First-principles data

MACE-MPA-0 (machine-learned potential) gives V4AuAlB2 [No. 187] (lattice parameters set to V4AuAlC2 values) a shear modulus (Hill average) of 54.49 GPa, a Young's modulus (Hill average) of 147.4 GPa, an elastic constant C11 of 202.7 GPa, an elastic constant C12 of 132.7 GPa, an elastic constant C13 of 142.7 GPa and an elastic constant C33 of 280.8 GPa.